We ran r2SCAN on the La-Co-Pt-Al compound LaCoPt₂Al₂ (space group Cccm) (remark: doubtful: the cell and its end members may not have kept one structure) and found that its enthalpy of mixing ΔH_mix from the P6/mmm end members LaPt₃Al₂ and LaCo₃Al₂ is -24.72 meV per atom.